| Crystal | Case | Method | Remark | Result |
|---|---|---|---|---|
| methylated amorphous SiO2 (a model of SiOCH), with 2.8 Si-CH3 and 1.4 OH per nm² | reaction [C2H3O2]* + Ru(cymene)(chd) → [C2H3O2]Ru(cymene)* + chd (Ru(cymene)(chd) = (1,3-cyclohexadiene)(p-cymene)ruthenium) at a full inhibitor layer of acetic acid (bound by AcOH + OH* → C2H3O2* + H2O; 0.7 per nm²), 1.45 nm² cell, gas at 10 Pa | transition-state theory on rev-vdW-DF2//r2SCAN+rVV10 | not checked against measurements; from a constrained structure, not a true saddle; one patch of a glass that a learned potential made; the constraint may raise the top; the slab may have a lower form; the true top may be higher; with estimated vibrations | log k (base 10, k in s⁻¹) for the surface reaction from the adsorbed state at 250 °C -18.4 |
| amorphous Si3N4 with 4.3 NH2 and 4.3 NH per nm² | reaction N-[C2H6ClSi]* + HfCl4 → N-HfCl3* + [C2H6ClSi]Cl at a full inhibitor layer of dichlorodimethylsilane (bound by SiMe2Cl2 + H* → SiC2H6Cl* + HCl; 2.6 per nm²), less one molecule per cell,, 1.16 nm² cell, gas at 10 Pa | transition-state theory on rev-vdW-DF2//r2SCAN+rVV10 | not checked against measurements; an unconfirmed saddle; its edge-sharing tetrahedra may be unusually reactive; one patch of a glass that a learned potential made; the slab has a lower form; with estimated vibrations | log k (base 10, k in s⁻¹) for the surface reaction from the adsorbed state at 250 °C -19.4 |
| amorphous Al2O3 with 7.2 OH per nm² | reaction O-[C4H12NSi]* + WF6 → O-WF5* + [C4H12NSi]F at a full inhibitor layer of bis(dimethylamino)dimethylsilane (bound by SiMe2(NMe2)2 + H* → SiC4H12N* + C2H7N; 1.8 per nm²), less one molecule per cell,, 1.11 nm² cell, gas at 10 Pa | transition-state theory on rev-vdW-DF2//r2SCAN+rVV10 | not checked against measurements; an unconfirmed saddle; one patch of a glass that a learned potential made; other bonds change too; the slab has a lower form; with estimated vibrations | log k (base 10, k in s⁻¹) for the surface reaction from the adsorbed state at 400 °C 7.0 |
| bare Ru(0001) | reaction [C2H5O]* + HfI4 → I* + [C2H5O]HfI3 at a full inhibitor layer of ethanol (bound by EtOH → C2H5O* + ½ H2; 5.7 per nm²), 1.57 nm² cell, gas at 10 Pa | transition-state theory on optB88-vdW//r2SCAN+rVV10 | not checked against measurements; a lower path may exist; from a constrained structure, not a true saddle; the top may be a constrained point on the way into the layer; with estimated vibrations | log k (base 10, k in s⁻¹) for the surface reaction from the adsorbed state at 250 °C 1.8 |